Computed values

Ga3PSb2 in Imm2 / PBE / a-axis length 4.229 angstrom / unit-cell edge length b 12.67 angstrom / cell parameter along the c axis 5.964 angstrom / calculated density 5.026 g/cm3 / ⟨dNN⟩ 2.493 angstrom / shortest interatomic contact 2.391 angstrom
WSSe in P-3m1, two-dimensional (2D) nanosheet, layer number N = 1 / PBE+D3(BJ) (remark: doubtful) / electron affinity χ 3.23 eV
HfTiV2O8 in P1 / MACE-MPA-0 (machine-learned potential) / GH 73.03 GPa / Young's modulus (Voigt–Reuss–Hill average) 190.8 GPa / largest normal-mode wavenumber at the simulation cell's Brillouin-zone center 733.5 cm⁻¹ / mixing energy relative to HfVO4 and TiVO4 in the Pc structure 6.280 meV per atom / VRH Poisson's ratio 0.306 / polycrystalline longitudinal sound velocity 6.745 km/s
SrHfZn2 (110) in P4/mmm, 4.9 Å thick / PBE / ⟨dNN⟩ 2.849 angstrom / film thickness measured between the outermost atomic centers 3.357 angstrom / shortest interatomic contact 2.690 angstrom